{"formula": "trigonal Li₃PrBi₂", "sg": "P3̄m1", "case": "holes in the valence band", "xc": "HSE06", "maximum PF/τ at 300 K [×10¹⁰ W/(m K² s)]": 4.4, "maximum PF/τ at 600 K [×10¹⁰ W/(m K² s)]": 16, "maximum PF/τ at 900 K [×10¹⁰ W/(m K² s)]": 33}
{"formula": "orthorhombic CrGeON", "sg": "Pmc2₁", "xc": "r2SCAN", "ΔEf [eV per atom]": -0.55}
{"formula": "rhombohedral Sc₂S₃", "sg": "R3̄", "case": "T = 600 K", "xc": "r2SCAN", "lattice thermal conductivity κL in the a direction [W m-1 K-1]": 3.3, "κL,b [W m-1 K-1]": 3.3, "phonon thermal conductivity parallel to c [W m-1 K-1]": 2.2}
{"formula": "tetragonal ErBi₂O₄Cl", "sg": "P4/mmm", "case": "n-type carriers", "xc": "HSE06", "maximum PF/τ at 300 K [×10¹⁰ W/(m K² s)]": 2.3, "maximum PF/τ at 600 K [×10¹⁰ W/(m K² s)]": 6.4, "maximum PF/τ at 900 K [×10¹⁰ W/(m K² s)]": 12}